First-principles data

- chalcopyrite AgGaSe2 in I-42d: r²SCAN+rVV10 total magnetic moment per atom 0.00 μB per atom